Relaxed structures from a DFT study of interstitial O near the interface of amorphous ZrO2 on amorphous SiO2

They can include metastable forms and reference structures, such as a clean host or a free molecule. Learned potentials proposed many of the starting structures, and made any amorphous part.

A periodic cell (O151Si35Zr40), relaxed in r2SCAN:
226
Lattice="11 0 0 0 11 0 0 0 24.5741" pbc="T T T"
O 7.034 3.678 0.056
Zr 8.021 7.398 0.086
Si 8.02 2.37 0.151
Zr 3.231 10.768 0.263
O 0.743 8.655 0.511
O 1.171 3.3 0.568
O 7.06 1.244 0.886
Zr 4.304 7.594 0.932
O 9.323 2.815 1.043
Zr 10.591 4.695 1.158
O 6.223 8.045 1.248
O 1.51 0.3 1.349
O 8.694 5.778 1.294
Zr 10.741 10.286 1.282
O 9.004 8.709 1.465
Zr 7.292 10.12 1.53
O 3.91 0.897 1.893
O 3.383 9.288 1.92
O 9.081 0.196 2.061
Zr 2.203 2.196 2.125
O 4.14 3.362 2.449
O 0.517 6.018 2.371
O 3.366 6.718 2.508
Zr 5.655 1.973 2.624
O 7.385 3.001 2.925
O 5.838 10.853 2.911
Zr 7.768 5 2.958
O 0.195 9.174 3.037
O 0.249 1.765 3.088
Zr 9.283 1.983 3.183
O 9.753 4.218 3.22
Zr 1.644 7.711 3.313
O 1.732 3.757 3.431
O 7.595 9.288 3.417
O 5.842 5.482 3.455
Zr 9.364 8.368 3.624
Zr 3.683 10.521 3.55
Zr 3.811 5.015 3.657
O 2.618 1.173 4.059
O 8.228 6.666 4.061
Zr 0.244 5.145 4.414
O 8.279 0.694 4.494
O 2.739 8.864 4.545
O 5.456 1.76 4.605
O 10.912 7.214 4.648
O 2.151 6.091 4.686
Zr 6.705 10.3 4.929
Zr 1.118 2.174 5.088
O 4.702 10.311 5.235
O 9.908 2.541 5.337
O 3.787 3.94 5.41
O 7.438 4.457 5.367
Zr 6.567 6.365 5.444
O 6.181 8.342 5.46
O 0.235 0.332 5.592
O 4.539 6.35 5.642
O 9.252 9.046 5.579
O 1.164 4.04 5.886
O 10.005 5.395 6.131
Zr 4.212 8.452 6.231
Zr 9.227 0.571 6.298
Zr 4.421 2.191 6.267
Zr 8.783 3.819 6.63
Zr 2.703 5.292 6.664
Zr 9.902 7.393 6.66
O 2.363 1.734 6.76
O 7.353 10.816 6.818
O 7.867 6.808 7.056
O 2.984 9.873 7.125
Zr 1.087 10.309 7.066
O 0.655 8.323 7.276
O 4.91 0.665 7.529
O 8.429 1.997 7.495
O 5.778 3.005 7.591
O 3.201 7.099 7.606
O 10.175 10.592 7.888
O 1.114 5.657 7.98
O 5.098 8.874 8.017
O 0.064 3.028 8.218
O 3.253 3.859 8.156
Zr 6.732 1.1 8.414
O 8.691 4.53 8.581
O 5.699 5.832 8.602
O 1.606 0.268 8.83
Zr 1.825 2.326 8.845
O 9.81 6.947 8.842
Zr 3.821 10.602 8.91
Zr 1.668 7.436 8.984
Zr 7.828 6.389 9.096
Zr 4.985 4.065 9.257
Zr 10.704 4.699 9.255
Zr 4.803 7.621 9.55
O 8.24 0.187 9.684
O 6.915 8.021 9.742
O 3.109 8.846 9.671
O 3.628 1.644 9.809
O 5.737 10.85 9.796
Zr 10.262 10.628 9.897
O 6.4 2.652 10.045
O 0.497 8.892 10.008
O 3.259 6.314 10.219
O 0.705 6.156 10.428
O 1.228 3.659 10.531
O 6.588 5.283 10.727
Zr 7.185 9.766 10.814
O 0.042 1.152 10.861
O 9.55 3.868 11.012
O 4.002 3.925 11.143
O 9.238 9.291 11.077
Zr 10.476 7.637 11.226
O 8.767 6.496 11.257
Zr 7.603 3.454 11.433
O 5.119 8.661 11.388
Zr 4.249 1.931 11.718
Zr 2.361 5.296 11.71
O 4.05 10.972 12.022
Zr 10.898 2.678 12.081
O 6.882 5.279 12.179
Si 4.327 9.482 12.539
O 7.29 10.816 12.469
O 2.456 2.102 12.632
O 8.703 2.095 12.614
O 0.992 7.032 12.605
O 6.222 2.215 12.721
Si 8.181 6.645 12.81
O 7.257 7.988 12.873
O 3.003 8.757 13.14
Si 7.452 1.202 13.217
O 0.769 4.325 13.24
O 3.457 5.909 13.3
O 9.686 7.412 13.33
O 5.333 9.599 13.821
O 0.257 1.897 13.926
O 1.705 10.813 13.879
Si 1.786 1.405 13.96
Si 0.192 7.219 14.001
O 7.966 5.732 14.139
Si 6.414 8.478 14.205
Si 2.131 9.361 14.37
Si 4.397 6.021 14.595
O 5.602 7.134 14.607
O 0.766 8.553 14.686
O 7.579 0.894 14.789
Si 0.175 4.421 14.777
O 5.004 4.518 14.805
O 9.605 3.959 14.873
O 0.229 6.029 15.06
O 2.756 1.811 15.177
O 7.458 9.193 15.243
Si 8.36 4.837 15.425
O 3.029 9.403 15.7
Si 7.848 10.68 15.829
O 7.18 3.868 15.972
O 3.654 6.378 16.02
O 0.847 3.777 16.09
Si 5.566 3.813 16.154
O 5.013 2.302 16.344
O 9.378 10.791 16.369
Si 3.485 1.834 16.614
O 8.777 5.845 16.619
O 0.453 1.296 17.051
O 6.937 10.976 17.118
Si 3.392 9.828 17.198
O 3.367 0.418 17.345
Si 1.029 2.804 17.369
O 4.948 4.596 17.441
Si 4.356 6.111 17.465
Si 10.126 0.528 17.606
O 2.63 2.803 17.591
O 4.898 9.442 17.591
O 5.701 6.963 17.743
Si 9.005 5.726 18.212
O 2.438 9.05 18.236
Si 6.199 10.116 18.244
O 9.236 1.661 18.376
O 8.873 4.183 18.624
O 10.389 6.429 18.644
O 3.298 6.516 18.617
O 0.294 3.266 18.742
O 7.078 8.875 18.797
O 10.455 10.447 18.765
Si 6.598 7.348 19.022
O 7.897 6.45 19.09
Si 9.752 2.975 19.184
Si 2.689 7.863 19.309
O 5.953 0.096 19.502
O 1.304 7.5 19.98
Si 10.755 7.143 20.051
Si 9.904 10.116 20.257
O 5.875 7.079 20.437
O 9.935 8.508 20.384
O 3.672 8.415 20.49
O 8.406 10.662 20.517
Si 6.968 0.37 20.73
O 9.572 2.845 20.798
O 7.145 1.96 20.907
O 10.489 6.102 21.274
O 10.863 10.867 21.338
Si 4.682 7.539 21.415
Si 8.253 2.78 21.752
O 3.844 6.271 21.964
O 7.672 4.243 22.119
O 6.265 10.82 22.068
O 5.362 8.416 22.612
O 1.011 7.53 22.747
Si 0.359 0.317 22.803
O 0.91 1.86 22.808
Si 10.658 6.582 22.817
O 5.131 4.206 22.915
O 2.525 4.097 22.98
Si 3.804 5.119 23.119
O 8.496 2.032 23.19
Si 6.083 9.741 23.226
O 1.66 10.28 23.155
Si 6.641 4.602 23.331
O 9.406 7.466 23.282
Si 1.898 2.794 23.723
O 6.761 6.139 23.738
Si 1.56 8.667 23.716
O 10.812 5.379 23.89
O 7.472 9.408 24.002
O 10.346 10.995 23.993
O 3.139 8.613 24.07
O 3.029 1.792 24.308
O 5.191 10.347 24.445
O 3.866 5.889 24.535

A periodic cell (O151Si35Zr40, charge -1, net moment 1 μB), relaxed in r2SCAN:
226
Lattice="11 0 0 0 11 0 0 0 24.5741" pbc="T T T"
O 7.069 3.688 0.124
Zr 8.081 7.391 0.103
Si 8.005 2.338 0.211
Zr 3.291 10.792 0.226
O 1.263 3.267 0.538
O 0.778 8.709 0.521
O 7.022 1.231 0.927
Zr 4.343 7.624 0.909
O 9.346 2.77 1.045
Zr 10.643 4.637 1.162
O 6.276 8.018 1.25
O 1.577 0.323 1.266
O 8.761 5.752 1.267
Zr 10.782 10.358 1.318
O 9.024 8.716 1.462
Zr 7.273 10.102 1.529
O 3.946 0.908 1.862
O 3.405 9.29 1.903
O 9.059 0.179 2.05
Zr 2.225 2.179 2.133
O 0.554 5.995 2.322
O 3.378 6.728 2.449
O 4.135 3.365 2.465
Zr 5.654 1.978 2.677
O 7.401 2.985 2.916
Zr 7.802 4.983 2.925
O 5.831 10.853 2.933
O 0.242 1.652 3.017
O 0.217 9.206 3.025
Zr 9.292 1.95 3.185
O 9.776 4.19 3.194
Zr 1.653 7.713 3.265
O 1.656 3.695 3.404
O 5.867 5.492 3.379
O 7.589 9.292 3.407
Zr 3.701 10.508 3.537
Zr 3.856 5.062 3.642
Zr 9.369 8.386 3.583
O 2.6 1.135 4.007
O 8.239 6.678 3.993
Zr 0.276 5.131 4.377
O 8.268 0.686 4.498
O 2.751 8.845 4.508
O 5.447 1.777 4.65
O 2.158 6.083 4.627
O 10.923 7.222 4.581
Zr 6.697 10.294 4.944
Zr 1.134 2.145 5.076
O 4.696 10.303 5.233
O 9.95 2.497 5.277
O 3.788 3.936 5.346
O 7.455 4.458 5.274
Zr 6.568 6.363 5.376
O 6.171 8.333 5.419
O 4.529 6.342 5.527
O 9.27 9.065 5.538
O 0.243 0.309 5.59
O 1.181 4.021 5.856
O 10.012 5.384 6.021
Zr 4.206 8.436 6.2
Zr 9.223 0.511 6.304
Zr 4.454 2.277 6.34
Zr 8.812 3.771 6.522
Zr 9.91 7.379 6.573
O 2.395 1.727 6.713
Zr 2.712 5.267 6.65
O 7.355 10.778 6.827
O 7.887 6.823 6.918
O 2.986 9.877 7.093
Zr 1.081 10.282 7.062
O 0.653 8.297 7.249
O 4.946 0.709 7.535
O 8.447 1.966 7.464
O 3.159 7.111 7.517
O 5.902 3.047 7.608
O 10.167 10.541 7.893
O 1.134 5.615 7.953
O 5.097 8.87 7.976
O 3.334 3.809 8.055
O 0.071 3.015 8.204
O 8.757 4.552 8.357
O 5.595 5.959 8.359
Zr 6.754 1.113 8.463
O 9.836 6.992 8.724
O 1.574 0.272 8.793
Zr 1.849 2.348 8.79
Zr 7.692 6.283 8.922
Zr 3.814 10.599 8.873
Zr 1.683 7.397 8.952
Zr 5.133 4.11 9.255
Zr 10.642 4.695 9.264
Zr 4.82 7.629 9.521
O 3.122 8.839 9.65
O 8.251 0.125 9.682
O 3.583 1.575 9.779
O 6.937 7.934 9.773
O 5.739 10.767 9.755
Zr 10.262 10.552 9.907
O 0.496 8.828 10.019
O 6.25 2.498 10.164
O 3.308 6.291 10.173
O 6.728 4.979 10.281
O 0.772 6.117 10.377
O 1.223 3.602 10.511
O 9.113 6.148 10.531
O 9.504 3.639 10.819
Zr 7.173 9.726 10.8
O 0.06 0.997 10.955
O 4.016 3.921 11.072
O 9.213 9.182 11.09
Zr 10.449 7.546 11.171
O 5.176 8.633 11.429
Zr 7.595 3.623 11.513
Zr 4.377 1.913 11.62
Zr 2.389 5.203 11.637
Zr 10.83 2.607 12.027
O 4.097 10.966 11.988
O 7.274 10.826 12.436
O 1.002 7.043 12.539
Si 4.357 9.49 12.538
O 8.736 2.068 12.612
O 2.627 2.15 12.664
O 7.844 5.256 12.683
O 6.25 2.273 12.773
O 0.715 4.324 13.13
O 3.025 8.767 13.137
Si 7.466 1.217 13.189
O 7.285 7.886 13.212
O 3.432 5.824 13.298
O 9.7 7.188 13.311
Si 8.166 6.562 13.534
O 5.328 9.649 13.847
O 1.714 10.853 13.805
Si 1.852 1.452 13.915
O 0.319 1.948 13.898
Si 0.265 7.165 13.957
Si 2.111 9.403 14.318
Si 6.311 8.509 14.383
O 9.508 4.037 14.64
Si 4.295 5.996 14.635
O 0.752 8.553 14.61
Si 0.126 4.383 14.669
O 5.386 7.219 14.74
O 7.544 0.899 14.774
O 5.06 4.565 14.878
O 0.305 5.984 15.019
O 7.993 6.146 15.089
O 2.722 1.814 15.221
O 7.317 9.265 15.443
Si 8.447 4.697 15.681
O 2.952 9.487 15.686
Si 7.805 10.771 15.893
O 0.708 3.721 16.02
O 3.434 6.24 16.021
O 7.174 3.79 16.122
Si 5.55 3.841 16.244
O 9.352 10.888 16.395
O 4.921 2.361 16.471
Si 3.379 1.894 16.679
O 9.342 5.011 16.969
O 7.012 0.171 17.241
O 0.382 1.355 17.171
Si 3.36 9.914 17.171
O 3.179 0.488 17.432
Si 0.911 2.89 17.383
O 4.927 9.71 17.405
O 4.961 4.695 17.507
Si 4.12 6.089 17.486
O 2.518 2.92 17.6
Si 10.025 0.624 17.677
O 5.242 7.207 17.803
O 2.531 9.004 18.202
Si 6.182 10.235 18.238
O 9.16 1.812 18.421
Si 8.988 5.612 18.407
O 7.612 6.403 18.365
O 3.002 6.37 18.629
O 0.177 3.415 18.749
O 6.987 8.909 18.717
O 10.19 6.593 18.805
Si 6.459 7.386 18.837
O 10.297 10.516 18.828
Si 2.65 7.824 19.298
Si 9.717 3.019 19.373
O 8.781 4.33 19.356
O 5.881 0.112 19.562
O 1.234 7.708 20.006
Si 10.711 7.261 20.166
Si 9.818 10.18 20.341
O 6.028 7.031 20.363
O 3.758 8.293 20.398
O 9.851 8.581 20.538
O 8.31 10.682 20.607
Si 6.882 0.41 20.796
O 7.111 1.995 20.956
O 9.647 2.618 20.955
O 10.546 6.141 21.326
Si 4.802 7.471 21.336
O 10.827 10.924 21.365
Si 8.275 2.709 21.835
O 3.976 6.2 21.89
O 6.173 10.873 22.137
O 7.786 4.204 22.206
O 5.426 8.395 22.528
Si 0.381 0.341 22.817
O 0.956 1.873 22.793
O 1.103 7.491 22.804
O 5.214 4.174 22.94
Si 10.744 6.56 22.881
O 2.602 4.096 22.951
Si 3.891 5.104 23.095
O 1.67 10.28 23.117
Si 6.114 9.701 23.223
O 8.425 1.931 23.258
Si 6.715 4.59 23.373
O 9.512 7.46 23.353
Si 1.985 2.781 23.686
O 6.824 6.138 23.724
Si 1.595 8.692 23.728
O 10.883 5.315 23.891
O 10.383 0.035 24.019
O 3.182 8.65 24.044
O 7.522 9.38 23.956
O 3.14 1.756 24.171
O 3.929 5.926 24.479
O 5.257 10.223 24.512

A periodic cell (O151Si35Zr40, charge -2), relaxed in r2SCAN:
226
Lattice="11 0 0 0 11 0 0 0 24.5741" pbc="T T T"
O 7.046 3.703 0.102
Zr 8.08 7.403 0.126
Si 7.969 2.35 0.205
Zr 3.318 10.834 0.175
O 1.283 3.264 0.52
O 0.786 8.78 0.6
O 6.977 1.258 0.922
Zr 4.329 7.655 0.886
O 9.317 2.776 1.029
O 1.622 0.361 1.207
Zr 10.626 4.617 1.167
O 6.264 8.028 1.225
O 8.748 5.77 1.299
Zr 10.793 10.485 1.419
O 8.996 8.733 1.481
Zr 7.241 10.117 1.521
O 3.94 0.966 1.829
O 3.454 9.337 1.862
O 8.981 0.194 2.059
Zr 2.189 2.175 2.137
O 0.568 5.955 2.302
O 3.356 6.764 2.421
O 4.077 3.416 2.493
Zr 5.617 2.019 2.676
O 0.155 1.48 2.898
O 7.367 3.027 2.897
O 5.805 10.893 2.927
Zr 7.802 5.02 2.973
O 0.19 9.251 3.063
Zr 9.245 1.962 3.188
O 9.75 4.185 3.192
Zr 1.596 7.71 3.247
O 1.467 3.587 3.413
O 5.872 5.565 3.376
O 7.528 9.296 3.401
Zr 3.688 10.52 3.507
Zr 3.906 5.144 3.643
Zr 9.332 8.431 3.602
O 2.542 1.12 3.973
O 8.236 6.711 4.063
Zr 0.262 5.107 4.387
O 8.223 0.714 4.503
O 10.898 7.207 4.528
O 2.751 8.837 4.452
O 5.421 1.812 4.643
O 2.149 6.076 4.598
Zr 6.66 10.315 4.94
Zr 1.12 2.137 5.097
O 9.947 2.502 5.248
O 4.664 10.328 5.214
O 3.78 3.958 5.305
O 7.439 4.474 5.272
O 6.134 8.354 5.418
O 4.522 6.352 5.533
Zr 6.579 6.397 5.455
O 9.248 9.138 5.528
O 0.23 0.306 5.605
O 1.197 4.032 5.857
O 9.994 5.351 6.028
Zr 4.169 8.462 6.185
Zr 9.203 0.464 6.296
Zr 4.467 2.341 6.354
Zr 8.774 3.75 6.54
Zr 2.731 5.284 6.634
Zr 9.887 7.356 6.568
O 2.406 1.765 6.686
O 7.317 10.778 6.829
O 7.856 6.868 6.962
O 2.964 9.925 7.053
Zr 1.042 10.258 7.075
O 0.678 8.281 7.17
O 4.929 0.756 7.53
O 8.454 1.934 7.456
O 3.154 7.135 7.512
O 5.95 3.081 7.599
O 10.132 10.517 7.907
O 3.387 3.803 8.015
O 1.197 5.571 7.967
O 5.065 8.909 7.955
O 0.052 3.021 8.155
O 8.693 4.524 8.373
O 5.603 5.98 8.383
Zr 6.744 1.128 8.465
O 9.896 6.864 8.529
Zr 1.849 2.38 8.746
O 1.548 0.31 8.774
Zr 3.788 10.619 8.845
Zr 1.637 7.396 8.945
Zr 7.786 6.329 9.03
Zr 10.621 4.725 9.196
Zr 5.156 4.146 9.263
Zr 4.792 7.648 9.489
O 3.076 8.871 9.612
O 8.229 0.143 9.692
O 5.708 10.79 9.749
O 3.545 1.569 9.799
O 6.894 7.982 9.756
Zr 10.242 10.529 9.93
O 0.416 8.797 9.956
O 6.228 2.516 10.163
O 3.262 6.338 10.17
O 6.716 5.007 10.327
O 0.719 6.106 10.361
O 1.22 3.583 10.45
O 9.014 6.202 10.714
O 9.531 3.628 10.783
Zr 7.143 9.749 10.799
O 0.063 0.931 11.05
O 3.992 3.946 11.066
O 9.178 9.185 11.093
Zr 10.366 7.483 11.198
O 5.12 8.661 11.428
Zr 7.614 3.655 11.523
Zr 4.369 1.954 11.61
Zr 2.339 5.248 11.646
Zr 10.852 2.64 11.946
O 4.169 0.033 12.083
O 1.042 7.007 12.519
O 7.27 10.823 12.454
O 8.775 2.062 12.601
Si 4.345 9.522 12.564
O 2.575 2.121 12.678
O 6.28 2.288 12.758
O 7.748 5.139 12.847
O 0.725 4.34 12.989
O 2.935 8.92 13.117
Si 7.49 1.228 13.176
O 7.317 7.826 13.22
O 3.447 5.837 13.305
O 9.733 7.096 13.332
Si 8.191 6.495 13.562
O 5.322 9.575 13.873
O 1.476 10.937 13.935
Si 1.845 1.517 13.991
Si 0.318 7.04 13.953
O 0.392 2.279 14.079
Si 2.002 9.463 14.324
Si 6.345 8.46 14.383
Si 0.2 4.131 14.607
Si 4.311 5.972 14.644
O 0.743 8.467 14.609
O 9.539 3.966 14.663
O 7.585 0.905 14.766
O 5.435 7.165 14.771
O 5.042 4.523 14.897
O 0.395 5.804 14.937
O 8.081 6.148 15.145
O 2.796 1.801 15.256
O 7.354 9.257 15.419
Si 8.511 4.674 15.693
O 2.89 9.558 15.668
Si 7.832 10.764 15.874
O 3.456 6.237 16.033
O 0.75 3.732 16.11
O 7.203 3.8 16.131
Si 5.584 3.833 16.261
O 9.373 10.89 16.406
O 4.97 2.349 16.524
Si 3.429 1.885 16.731
O 9.382 4.966 17.005
O 7.021 0.154 17.216
O 0.417 1.338 17.209
Si 3.365 9.909 17.151
O 4.938 9.677 17.341
Si 0.95 2.877 17.439
O 3.225 0.476 17.476
O 4.984 4.689 17.521
Si 4.138 6.077 17.495
Si 10.043 0.625 17.691
O 2.561 2.893 17.662
O 5.261 7.191 17.821
O 2.547 8.982 18.177
Si 6.179 10.213 18.197
O 9.175 1.82 18.42
Si 9.023 5.601 18.421
O 7.647 6.395 18.386
O 3.018 6.361 18.639
O 6.994 8.901 18.695
O 0.218 3.375 18.82
O 10.222 6.59 18.819
Si 6.484 7.374 18.843
O 10.306 10.524 18.853
Si 2.668 7.821 19.292
Si 9.735 3.007 19.398
O 8.821 4.334 19.393
O 5.863 0.093 19.519
O 1.258 7.721 20.021
Si 10.735 7.266 20.179
O 6.052 7.038 20.374
O 3.787 8.309 20.374
Si 9.804 10.179 20.357
O 9.861 8.579 20.543
O 8.283 10.662 20.58
Si 6.857 0.394 20.76
O 7.087 1.978 20.93
O 9.624 2.585 20.971
O 10.576 6.154 21.345
Si 4.81 7.478 21.328
O 10.765 10.927 21.416
Si 8.24 2.692 21.828
O 3.96 6.214 21.859
O 6.147 10.852 22.098
O 7.758 4.193 22.181
O 5.418 8.388 22.536
O 0.921 1.891 22.792
Si 0.342 0.36 22.858
O 2.581 4.12 22.924
O 5.198 4.201 22.919
Si 10.734 6.57 22.906
O 1.083 7.512 22.875
Si 3.871 5.125 23.073
O 1.631 10.299 23.129
Si 6.124 9.698 23.208
O 8.375 1.919 23.252
Si 6.702 4.607 23.355
O 9.497 7.469 23.357
Si 1.987 2.788 23.654
O 6.836 6.151 23.707
Si 1.564 8.731 23.785
O 10.851 5.311 23.9
O 7.532 9.387 23.935
O 3.17 1.758 24.047
O 3.167 8.688 24.03
O 10.371 0.078 24.087
O 3.909 5.953 24.451
O 5.279 10.239 24.495

A periodic cell (O151Si35Zr40), relaxed in r2SCAN:
226
Lattice="11 0 0 0 11 0 0 0 24.5741" pbc="T T T"
Zr 8.078 7.41 0.027
O 7.083 3.709 0.146
Si 8.003 2.343 0.207
Zr 3.284 10.79 0.225
O 1.267 3.262 0.532
O 0.771 8.71 0.478
O 7.02 1.243 0.938
Zr 4.351 7.62 0.89
O 9.348 2.77 1.039
Zr 10.662 4.639 1.115
O 8.78 5.775 1.208
O 6.282 8.016 1.227
O 1.57 0.33 1.263
Zr 10.781 10.359 1.267
O 9.022 8.726 1.404
Zr 7.261 10.102 1.504
O 3.946 0.895 1.87
O 3.369 9.267 1.918
O 9.067 0.173 2.039
Zr 2.236 2.177 2.13
O 0.569 5.995 2.286
O 3.406 6.713 2.444
O 4.151 3.356 2.469
Zr 5.663 1.971 2.681
Zr 7.818 4.987 2.824
O 7.407 2.996 2.938
O 5.833 10.842 2.934
O 0.254 1.679 3.035
O 0.223 9.199 2.973
Zr 9.295 1.945 3.172
O 9.773 4.2 3.157
Zr 1.691 7.731 3.219
O 1.696 3.707 3.402
O 5.889 5.479 3.379
O 7.585 9.269 3.371
Zr 9.37 8.376 3.476
Zr 3.702 10.5 3.542
Zr 3.853 5.051 3.648
O 2.606 1.131 4.016
O 8.258 6.648 3.953
Zr 0.294 5.128 4.319
O 8.269 0.678 4.49
O 10.922 7.236 4.528
O 2.736 8.839 4.513
O 2.157 6.087 4.613
O 5.445 1.759 4.653
Zr 6.712 10.269 4.934
Zr 1.137 2.133 5.081
O 4.704 10.271 5.234
O 9.944 2.484 5.274
Zr 6.571 6.347 5.308
O 3.78 3.936 5.37
O 7.4 4.449 5.393
O 6.192 8.321 5.438
O 9.271 9.07 5.447
O 4.537 6.339 5.513
O 0.247 0.304 5.62
O 1.157 4.018 5.849
O 10.01 5.388 5.923
Zr 4.21 8.41 6.2
Zr 9.212 0.548 6.307
Zr 4.453 2.26 6.331
Zr 9.898 7.392 6.397
Zr 8.845 3.784 6.519
O 2.408 1.735 6.726
Zr 2.666 5.246 6.654
O 7.364 10.781 6.823
O 7.939 6.859 6.898
O 2.943 9.826 7.094
Zr 1.035 10.23 7.079
O 0.486 8.246 7.358
O 4.939 0.674 7.525
O 8.425 1.995 7.48
O 3.074 7.102 7.478
O 5.857 3.014 7.654
O 10.138 10.56 7.905
O 1.054 5.623 7.977
O 5.07 8.821 7.99
O 3.29 3.83 8.092
O 0.074 2.974 8.222
O 8.851 4.661 8.318
O 5.538 5.96 8.385
Zr 6.738 1.092 8.474
O 1.568 0.24 8.781
Zr 1.856 2.311 8.802
Zr 7.563 6.259 8.845
Zr 3.804 10.584 8.854
Zr 1.693 7.371 8.995
O 9.714 7.069 9.161
Zr 5.09 4.069 9.279
Zr 10.688 4.632 9.307
Zr 4.802 7.641 9.591
O 8.239 0.113 9.698
O 3.12 8.832 9.67
O 5.731 10.713 9.743
O 3.583 1.56 9.787
O 6.934 7.888 9.812
Zr 10.253 10.568 9.919
O 0.539 8.861 10.076
O 6.209 2.457 10.209
O 6.77 4.902 10.211
O 3.292 6.289 10.183
O 9.188 6.253 10.301
O 0.766 6.111 10.431
O 1.224 3.582 10.529
Zr 7.174 9.712 10.823
O 0.045 1.034 10.932
O 9.496 3.711 10.871
O 4.012 3.92 11.099
O 9.225 9.202 11.14
Zr 10.506 7.613 11.239
O 5.177 8.631 11.472
Zr 4.383 1.901 11.647
Zr 7.575 3.624 11.552
Zr 2.386 5.188 11.686
O 4.106 10.967 12.016
Zr 10.814 2.614 12.054
O 7.233 10.844 12.427
O 8.724 2.058 12.598
O 7.851 5.321 12.614
O 1.028 7.07 12.587
Si 4.362 9.496 12.583
O 2.635 2.156 12.688
O 6.247 2.294 12.814
O 0.732 4.335 13.139
Si 7.454 1.218 13.203
O 7.301 7.918 13.225
O 3.03 8.774 13.174
O 3.446 5.833 13.302
O 9.714 7.192 13.336
Si 8.167 6.582 13.533
O 1.686 10.853 13.781
Si 1.851 1.448 13.929
O 0.319 1.959 13.906
O 5.337 9.664 13.884
Si 0.275 7.176 14.003
Si 2.104 9.424 14.341
Si 6.325 8.521 14.409
O 9.513 4.049 14.615
Si 4.309 6.005 14.646
Si 0.133 4.385 14.681
O 5.401 7.226 14.743
O 0.751 8.565 14.654
O 7.561 0.892 14.778
O 5.07 4.572 14.873
O 0.317 5.982 15.045
O 7.979 6.132 15.073
O 2.713 1.775 15.245
O 7.342 9.266 15.462
Si 8.447 4.689 15.671
O 2.947 9.548 15.697
Si 7.833 10.774 15.905
O 0.703 3.708 16.024
O 3.441 6.248 16.023
O 7.18 3.775 16.104
Si 5.556 3.842 16.239
O 9.383 10.903 16.382
O 4.924 2.365 16.459
Si 3.388 1.895 16.696
O 9.341 5.003 16.957
O 0.408 1.351 17.195
Si 3.383 9.936 17.185
O 7.049 0.177 17.254
Si 0.922 2.892 17.397
O 4.956 9.722 17.371
O 3.209 0.504 17.481
O 4.974 4.702 17.5
Si 4.123 6.09 17.492
O 2.53 2.939 17.598
Si 10.041 0.627 17.681
O 5.235 7.217 17.813
O 2.565 9.005 18.201
Si 6.2 10.235 18.231
O 7.602 6.39 18.348
O 9.177 1.817 18.422
Si 8.985 5.612 18.394
O 3.001 6.364 18.631
O 7 8.907 18.71
O 0.189 3.424 18.758
O 10.18 6.607 18.776
Si 6.465 7.386 18.834
O 10.281 10.502 18.82
Si 2.656 7.823 19.294
Si 9.727 3.025 19.376
O 8.79 4.336 19.354
O 5.881 0.105 19.555
O 1.226 7.729 19.977
Si 10.709 7.269 20.137
Si 9.808 10.175 20.335
O 6.043 7.04 20.365
O 3.755 8.282 20.408
O 9.841 8.576 20.537
O 8.304 10.682 20.623
Si 6.874 0.412 20.791
O 7.106 1.998 20.948
O 9.646 2.621 20.959
O 10.565 6.135 21.289
Si 4.81 7.465 21.333
O 10.835 10.923 21.339
Si 8.27 2.707 21.828
O 4 6.185 21.886
O 6.145 10.886 22.131
O 7.786 4.202 22.211
O 5.422 8.393 22.533
Si 0.393 0.347 22.784
O 0.972 1.876 22.774
Si 10.77 6.555 22.838
O 1.128 7.487 22.77
O 2.608 4.094 22.949
O 5.216 4.152 22.96
Si 3.899 5.095 23.091
O 1.681 10.287 23.097
Si 6.098 9.712 23.211
O 8.405 1.93 23.257
O 9.533 7.452 23.314
Si 6.715 4.585 23.374
Si 1.993 2.778 23.677
O 6.813 6.14 23.707
Si 1.604 8.694 23.694
O 10.908 5.312 23.853
O 7.518 9.397 23.929
O 10.387 0.05 23.984
O 3.186 8.658 24.04
O 3.143 1.754 24.183
O 3.932 5.925 24.473
O 5.258 10.222 24.522
